Computed values

rutile TiO2, sulfur substitutional on oxygen by DFT-r2SCAN => net atomic charge of S from Bader analysis, defect charge state +6 2.63 e, net atomic charge of S from Bader analysis, defect charge state 0 -0.85 e
WO3 (P2_1/c, #14), sulfur substitutional on oxygen, occupying 4e with 2 W neighbours at an average 1.97 Å by DFT-r2SCAN => net atomic charge of S from Bader analysis, defect charge state +6 2.56 e, net atomic charge of S from Bader analysis, defect charge state +4 1.32 e, net atomic charge of S from Bader analysis, defect charge state 0 -0.65 e
macedonite (PbTiO3), sulfur substitutional on oxygen, Wyckoff 1b site, 1-fold coordinated by Ti, mean neighbour distance 1.76 Å by DFT-r2SCAN => net atomic charge of S from Bader analysis, defect charge state +6 1.87 e, net atomic charge of S from Bader analysis, defect charge state 0 -1.06 e
ordered Hf0.5Zr0.5O2 (P-1, #2), sulfur substitutional on oxygen, at the 2i position of the ordered alloy, a site surrounded by 1 Hf, 2 Zr and 1 O atoms at 2.20 Å on average by DFT-r2SCAN (remark: this charge state isn't settled) => net atomic charge of S from Bader analysis, defect charge state -2 -1.29 e
CuAu-I Ga0.5Al0.5As, sulfur substitutional on arsenic, ordered alloy by DFT-r2SCAN => net atomic charge of S from Bader analysis, defect charge state +1 -1.35 e
Si2CN4 (Aea2, #41), sulfur substitutional on nitrogen, Wyckoff 8b site, 1-fold coordinated by C, mean neighbour distance 1.21 Å by DFT-r2SCAN => net atomic charge of S from Bader analysis, defect charge state +1 0.18 e, net atomic charge of S from Bader analysis, defect charge state 0 -0.53 e, net atomic charge of S from Bader analysis, defect charge state -1 -1.33 e
As2Se3 (C2/m, #12), sulfur substitutional on selenium, Wyckoff position 4i, 3-fold coordinated by As, average bond length 2.64 Å by r2SCAN+rVV10 => net atomic charge of S from Bader analysis, defect charge state 0 -0.63 e, net atomic charge of S from Bader analysis, defect charge state -2 -0.70 e
α-SnO (P4/nmm), S on O's site by r2SCAN+rVV10 => net atomic charge of S from Bader analysis, defect charge state 0 -1.01 e
In3AlAs4 (P-43m), S on As's site, an ordered alloy by r2SCAN+rVV10 => net atomic charge of S from Bader analysis, defect charge state +1 -1.18 e
cubic InAs (F-43m, #216), sulfur substitutional on arsenic by r2SCAN+rVV10 => net atomic charge of S from Bader analysis, defect charge state +1 -0.98 e
ZnTe (F-43m, #216), sulfur substitutional on tellurium by r2SCAN+rVV10 => net atomic charge of S from Bader analysis, defect charge state 0 -0.96 e